cubic SrCrO3 was studied in r2SCAN+U, where its ΔEf equals -2.62 eV per atom.

hexagonal LiCaBO3 in P-6c2, #188 was studied in r²SCAN, where its ΔEf equals -2.83 eV per atom.

RuVO2F6 in Pc was studied in r2SCAN+U, where its ΔEf equals -2.21 eV per atom.

BaU2Te6 in Immm was studied in GGA-PBE, where its ΔEf equals -0.84 eV per atom.

KCuZnAs4 in I-4m2 was studied in r²SCAN, where its ΔEf equals -0.21 eV per atom.

Within r²SCAN, orthorhombic LiCaIr in Pnma, #62 is found to have a ΔEf of -0.08 eV per atom.

Within r2SCAN+U, triclinic Cs3NiO2(O2) in P-1, #2 is found to have a ΔEf of -1.18 eV per atom.

tetragonal LuBiV2O8 in I-4m2, #119 was studied in r2SCAN+rVV10, where its ΔEf equals -2.71 eV per atom.

Within r2SCAN+U, monoclinic Na3Cr2Ti3O10 in P2/m, #10 is found to have a ΔEf of -2.67 eV per atom.

triclinic Tm4Nb2O11 in P1, #1 was studied in GGA-PBE, where its ΔEf equals -3.27 eV per atom.

Within r²SCAN, NbAu2 in P6/mmm is found to have a ΔEf of -0.17 eV per atom.

rhombohedral TlBiTe2 in R-3m, #166 (nonmagnetic calculation) was studied in r2SCAN+rVV10, where its ΔEf equals -0.34 eV per atom.